First-principles data

* chromium cobalt gallium arsenide Cr<sub>3</sub>Co<sub>3</sub>GaAs<sub>2</sub> (P-62m): GGA-PBE formation energy -0.13 eV/atom
* sodium molybdenum oxide Na<sub>4</sub>MoO<sub>4</sub> (C2/m): r²SCAN volume 14.8 Å³/atom
* rubidium tungsten chloride Rb<sub>2</sub>WCl<sub>6</sub> (I4/mmm): r2SCAN+rVV10 formation energy -1.73 eV/atom [measured: Rb2WCl6 (Fm-3m): formation enthalpy -1430 kJ/mol (298 K, combustion calorimetry)]
* palladium beryllium arsenide PdBeAs (F-43m): r²SCAN formation energy -0.17 eV/atom